Simulation summary

Formula; Space group; Functional; Density of states within about 0.2 eV of the Fermi level [states/eV per atom]
hexagonal W₃Ta₄; #191; HSE06; 0.601